Simulation summary

Ge3SnTe4 (space group P4/mmm) by PET-OMAD-S (machine-learned potential) -> mean atomic volume 27.0 A^3/atom